## CrPt7 (space group Fm-3m)
GGA-PBEsol results
elastic stiffness constant C44: 98.44 GPa
maximum local spin moment: 2.972 μB
Hill-averaged Poisson ratio: 0.361

## Y5MoWS12 (space group C2)
PET-OMat-S (machine-learned potential) results
bulk elastic modulus: 75 GPa

## SrRhAs (space group P6_3/mmc), neutral native As interstitial (As_i), 24-atom cell, chemical potentials of the pure elements
HSE06 results
remark: doubtful: it includes the strain energy of another functional's geometry
formation enthalpy: 0.0 eV

## Cu2Sb2O2SSe (space group P4mm)
GGA-PBEsol results
atomic volume: 15 Å³ per atom